Computed values

r²SCAN predicts that CsSbO$_3$ in #221 has a longitudinal speed of sound in a polycrystal of 6.178 km/s, a transverse speed of sound in a polycrystal of 3.821 km/s and an elastic Debye temperature of 518.8 K.

MACE-MPA-0 (machine-learned potential) gives NaCl-type scandium monocarbide a longitudinal speed of sound in a polycrystal of 7.538 km/s, a transverse speed of sound in a polycrystal of 3.732 km/s and an elastic Debye temperature of 532.6 K.

PBEsol predicts that zinc-blende gallium arsenide has a longitudinal speed of sound in a polycrystal of 4.895 km/s, a transverse speed of sound in a polycrystal of 2.849 km/s and an elastic Debye temperature of 332.5 K. In experiments on it, the longitudinal speed of sound is 5.09 km/s (298 K), the transverse speed of sound is 3.35 km/s (single crystal, 300 K, piezoelectrically active shear mode) and the Debye temperature is 360 K (300 K).

SevenNet-l3i5 (machine-learned potential) gives Al5InAs4Sb2 in C222 a longitudinal speed of sound in a polycrystal of 4.715 km/s, a transverse speed of sound in a polycrystal of 2.447 km/s and an elastic Debye temperature of 272.0 K.